The (100) surface of Pd5Cu2In2 [P4/mmm] was studied in DFT (r2SCAN), where its γ_surf equals 1.5 J m⁻². The (101) surface of Ca3Gd4NaNbO28Ta4Ti3 [P2/m, monoclinic] was studied in DFT (r2SCAN), where its γ_surf equals 1.3 J m⁻². The (112) surface of zinc gallate [P4_122, tetragonal] was studied in DFT (r2SCAN), where its γ_surf equals 1.5 J m⁻². Within r2SCAN+rVV10, the (01-18) surface of LaSbTe3 [R3m, rhombohedral] is found to have a γ_surf of 0.4 J m⁻². Within r2SCAN+rVV10, the (001) surface of AlAs3In4Li2Se4 [I-4m2, tetragonal] is found to have a γ_surf of 0.5 J m⁻². Within DFT (r2SCAN), the (0001) surface of Ca3O11Pb2Si3 [P3, trigonal] (remark: may be polar) is found to have a γ_surf of 1.0 J m⁻². Within DFT (r2SCAN), the (100) surface of LiZn2AlS4 [I-4] is found to have a γ_surf of 0.9 J m⁻². Within DFT (r2SCAN), the (001) surface of K3TeSeSBr [Pm] (remark: perhaps lowered by a distortion) is found to have a γ_surf of 0.2 J m⁻².